Computed values

Formula	Symmetry	System	Theory	Computed band-gap energy [eV]
FeIr₂Ti₃	P4/mmm, No. 123	(110) slab, slab thickness = 10.3 Å	HSE12	0.0